Calculated properties

formula; space group; system; functional; remark; surface formation energy [J/m²]
AlAg4Au; Cmmm; (0 1 0) slab, film 6.3 angstroms in thickness; MS0; doubtful: it includes the strain energy of another functional's geometry; 1.08
AlMn2Si; P4/mmm; (1 1 0) slab, film 4.1 angstroms in thickness; PET-OMat-S (machine-learned potential); -; 1.47
BaSn2O3; Imma; (001) surface, 10.3 Å film; LAK; doubtful: it includes the strain energy of another functional's geometry; 0.27
ilmenite SnZnO3; -; (11-20) slab, film 8.0 angstroms in thickness; DFT (LDA); doubtful: it includes the strain energy of another functional's geometry; 1.42
MoPt5Cu4; P4/mmm; (110) surface, 3.9 Å film; DFT-HSE06; doubtful: it includes the strain energy of another functional's geometry; 2.06
Ag4YLa5; P4/mmm; (1 1 0) slab, film 5.3 angstroms in thickness; PET-MAD-S 1.6 (machine-learned potential); -; 0.77
Ni6Pd2N; Fm-3m; (1 1 1) slab, film 8.4 angstroms in thickness; DFT-r2SCAN; -; 1.91
Zn6Nb2Ti; P6/mmm; (10-10) slab, film 18.9 angstroms in thickness; PET-OMat-S (machine-learned potential); -; 1.44